Computed values

(001)-oriented monoclinic HfO2 on amorphous SiO2, O atom (bonded to 4 Hf at 2.06 to 2.26 Å; 2.6 Å from the defect's centre; 2.4 Å into the monoclinic HfO2 from the interface) at an O vacancy (charge -2; 3.5 Å into the monoclinic HfO2 from the interface) in a stack by r2SCAN ΔSCF on HSE06 geometries (remark: atoms' shifts narrowly missed their lab check; one small model of the interface) => O 1s binding energy shift with respect to the average peak position within the monoclinic HfO2 without the defect 0.15 eV
NH2O⁻-induced rupture of the Si–H bond of SiH3-H in aqueous media, extra explicit waters: 3, etchant: 1 M, mechanism: associative by r2SCAN-D4/SMD//B3LYP-D4 (remark: this method missed its lab check; the change with temperature is unreliable) => log10 of the per-bond transition state theory rate in s⁻¹ at 80 °C in 1 M etchant 3.2
F_O defect in a-Ga-Zn-O (Ga/Zn = 1/1) by HSE (remark: a learned potential made the glass; not checked against measurements) => standard deviation over sites of the Fermi level, counted upwards from the conduction band minimum, at which the ion takes two electrons and parts into a neutral O vacancy and a distant ion (charge +1) 0.27 eV
amorphous phase of LaAlO3, one Ne atom, at one cell's bottleneck, in a ring of 1 Al, 3 La and 4 O atoms, centred 1.43 Å from the nearest atom of the undisturbed glass, closest contact Ne to O 2.36 Å, at the transition state by r2SCAN+rVV10 (remark: a learned potential made the glass; bonds of the glass change; the top is approximate, as no saddle converged) => Bader charge on Ne -0.06 e, maximum atomic displacement of the glass 1.02 angstrom, deformation energy of the glass 1.26 eV
gas-phase reaction Mo(CO)5 + Si(OH)(NH2)3 → MoH(OSi(NH2)3)(CO)5, second reactant: a molecular model of a silanol on nitride; surface modeled: silicon nitride by PW6B95-D3(BJ)//ωB97X-D3(BJ) (remark: not checked against measurements; the path may end in a higher isomer of the product) => molar reaction enthalpy ΔrH at T = 298 K 7.1 kJ/mol
amorphous InGaZnO_x (In/Ga/Zn molar ratio 3/2/1), O atom (bonded to 2 In, 1 Ga and 1 Zn; 3.75 Å from the defect) at interstitial H (charge -1; as a hydroxyl; nearest metals In at 2.5 Å, In at 2.6 Å, Ga at 2.6 Å, In at 2.6 Å and In at 2.8 Å) by r²SCAN (remark: not checked against measurements; a learned potential made the glass; it may ionize in a larger cell; metals trap two of the electrons, and in HSE06 such forms are almost never as stable as charge +1; without the cell's charged background, about 0.2 eV higher per unit of positive charge; with the core hole its sign may differ) => initial-state O 1s binding energy relative to the average for oxygen in the defect-free film 0.65 eV, ΔEB(O 1s, initial state) with respect to the same site in the defect-free cell -0.03 eV
amorphous In-Zn oxide (In:Zn = 1:1), O atom (bonded to 1 In and 3 Zn; 3.17 Å from the defect) at an O vacancy (charge +2; the missing O was bonded to 1 In and 2 Zn; nearest metals Zn at 2.0 Å, Zn at 2.1 Å, In at 2.2 Å, Zn at 3.4 Å and Zn at 3.6 Å) by LAK on r2SCAN geometries (remark: such values missed their lab check; a learned potential made the glass) => C_Q (e²qQ/h) of ¹⁷O -1.23 MHz
cubic Ga7AlAs8 (space group F-43m), substitutional Sn impurity at the Al site, atomically ordered alloy by HSE06 + a hydrogenic model with r2SCAN's band mass (remark: spin-orbit coupling matters here, and is left out; this method missed its lab check) => ε(+/0) − Ev 1.48 eV, Ec − ε(+/0) 0.00 eV
the reaction SiH3Cl* → SiH3* + Cl* on Si-terminated tetragonal WSi2(112) precovered with 14.5 Si per nm², 1.24 nm² cell by RPBE//rev-vdW-DF2 (remark: the search may have missed a lower arrangement of the layer) => ETS relative to the gas-phase reactant 0.59 eV, change in transition-state energy from the clean surface, with both energies relative to the gas 0.00 eV
reaction Si2Cl6* → 2 SiCl3* on Si-terminated C54-TiSi2(111) precovered with 3.3 (Cp) per nm², slab cell with a surface area of 1.82 nm² by RPBE//rev-vdW-DF2 (remark: only an estimate, as no saddle converged; the clean surface's cell may differ in width; the clean surface's value is doubtful; it binds differently on the clean surface) => change in transition-state energy from the clean surface, with both energies relative to the gas 0.99 eV
bilayer of GaSe-type Ga2SeTe (Se-Ga-Ga-Te from the bottom) on GaSe-type Ga2SeTe (Te-Ga-Ga-Se from the bottom) in AbbA AccA stacking, stacking written from the bottom layer up, anion sites capitalized by DFT-LDA (remark: not checked against measurements) => energy vs. the AbbA BaaB stacking 66.90 meV per unit cell, interlayer distance between facing atomic planes 3.844 angstrom
Si(111) with a single hydrogen atom chemisorbed on each first-layer silicon atom, etch step (*Si)SiI3 + HI(g) → *SiH + SiI4(g) (HI breaking the last Si-Si back bond; once the site has reacted with 2 HI), A_cell = 1.15 nm² by r2SCAN+rVV10 (remark: not checked against measurements; may include the relief of strain in an etched pit; other bonds change too; the product probably lies well above its usual form) => ΔE_rxn with reactants and products at infinite separation -0.49 eV